First-principles data

| Crystal | Space group | System | Theory | Remark | Result | observed |
|---|---|---|---|---|---|---|
| FeMnZn₄ | P4/mmm, no. 123 | - | PBEsol+DMFT | - | calculated VBM–CBM gap 0.0 eV | - |
| GaPbTi₄ | P6̄m2, no. 187 | - | DFT-PBEsol | - | calculated VBM–CBM gap 0.0 eV | - |
| Al₃Ga₂InSb₆ | P3m1, no. 156 | (112̄0) biaxial strain, ε = -2% | DFT-r2SCAN | without LO-TO splitting | highest optical phonon frequency at Γ 340 cm-1 | - |
| β-white phosphorus | - | 1 GPa | DFT (LDA) | - | calculated VBM–CBM gap 2.5 eV | P (fibrous red phosphorus, P-1) at ambient pressure: band gap 1.9 eV |
| In5GaSb6 | C222 | - | PBE0 | - | calculated VBM–CBM gap 0.8 eV | - |
| Li₂YZr | Fm3̄m, no. 225 | - | DFT-r2SCAN | - | DOS within ~0.2 eV of EF 1.259 states/eV per atom; ⟨vF⟩ 2.451 10⁵ m/s; direction-averaged ωp 3.350 eV; direction-averaged resistivity scaling figure of merit (ρ0λ) 13.51 10⁻¹⁶ Ω m² | - |
| BiCdIO₂ | I4mm, no. 107 | - | SOGGA11 | - | min. optical phonon freq. at Γ (imag. as negative) 34.13 cm-1 | - |
| Ba₂O₆PbSn | R3, no. 146 | - | MACE-MPA-0 (machine-learned potential) | - | bulk modulus 80 GPa | - |
| Ge2BiSbSe5 | Cm | -0.5% uniaxial strain along [100] | DFT-r2SCAN | - | calculated smallest direct gap 0.399 eV | - |
| LiNbOsSn | F4̄3m, no. 216 | - | mBEEF | - | E_f -0.4 eV per atom | - |
| AsF₄O₄P₃ | P1, no. 1 | - | r2SCAN+D3(BJ) | - | a-axis length 5.258 angstrom; lattice parameter b 6.392 angstrom; c-axis length 6.617 angstrom; density ρ 2.689 g/cm³; average distance from each atom to its closest neighbor 1.631 angstrom | - |
| CsAlH4 | F-43m | - | DFT-PBEsol | - | E_f -0.2 eV per atom | CsAlH4 (phase not stated): formation enthalpy -165 kJ/mol (298 K) |
| Cu₂LaSb₂Sr | P3̄m1, no. 164 | - | DFT (LDA) | - | E_f -0.8 eV per atom | - |
| Hg₃Se₅TeZn₃ | P3m1, no. 156 | - | revTPSS | doubtful: it includes the strain energy of another functional's geometry | E_f -0.3 eV per atom | - |
| fluorite-type strontium bromide | - | - | DFT-PBEsol | - | isotropic shear modulus μ (Hill approximation) 11.38 GPa; E_Hill 30.48 GPa; C11 63.04 GPa; C12 16.05 GPa; C44 6.69 GPa; maximum phonon frequency at Γ (simulation cell) 137.4 cm-1 | - |
| CdLiNaO₄Ti | I4̄, no. 82 | - | HSE06+BSE | - | exciton binding energy (lowest direct state) 0.764 eV; E_opt (first bright exciton) 4.459 eV; n(589 nm) with excitonic effects 1.993 | - |
| Rh₂TaW₃ | Cmmm, no. 65 | - | DFT-HSE06 | - | DOS within ~0.2 eV of EF 0.432 states/eV per atom | - |
| AlCu₄Ni | P4/mmm, no. 123 | - | SevenNet-l3i5 (machine-learned potential) | - | E_f 0.0 eV per atom | - |
| InLuRb₂S₄ | P2/m, no. 10 | - | DFT-PBEsol | without LO-TO splitting | highest optical phonon frequency at Γ 283 cm-1 | - |
| PdPtTa₂ | Amm2, no. 38 | - | r2SCAN+SOC | - | DOS within ~0.2 eV of EF 0.920 states/eV per atom; ⟨vF⟩ 3.203 10⁵ m/s | - |
| CaH₄KRb | I4mm, no. 107 | +3.6% [001]/[100] shear strain | DFT-PBEsol | - | static dielectric constant ε0 13 | - |
| Al₄SiSnTe₂ | I4̄, no. 82 | lattice parameters set to Al₄SnSiSe₂ values | rSCAN | - | calculated VBM–CBM gap 1.0 eV | - |
| ClI₅Rb₂Zr | I4mm, no. 107 | - | DFT-HSE06 | - | density ρ 3.935 g/cm³; average distance from each atom to its closest neighbor 3.038 angstrom; a-axis length 8.359 angstrom; c-axis length 11.26 angstrom; mean nearest-neighbour distance of I 2.870 angstrom | - |
| S₂SeTeZn₄ | Cm, no. 8 | under uniaxial strain of +3.6% in the [100] direction | Stillinger-Weber (force field) | without LO-TO splitting | highest optical phonon frequency at Γ 426 cm-1 | - |